First-principles data

HSE06 predicts that Zr2I3Br (P21/m) has a calculated band gap of 0.57 eV.
rev-vdW-DF2 gives NO3Cl (chlorine nitrate) (Pc) a calculated band gap of 3.01 eV.
r2SCAN predicts that Cs2NaVO4 (P21/m) has a calculated band gap of 4.37 eV.
HSE06 gives Tl2HfF6 (C2/c) a calculated band gap of 4.65 eV.
DD-r²SCANH with spin-orbit coupling predicts that Na2CdO2 (Iba2) has a calculated band gap of 3.42 eV.
HSE06 predicts that Lu2CuRuO6 (P21/c) has a calculated band gap of 2.12 eV.
r²SCAN+rVV10 gives RbTlS (P4/nmm) a calculated band gap of 1.17 eV.
r2SCAN gives BaLa2PdO5 (P4/mbm) a calculated band gap of 2.80 eV.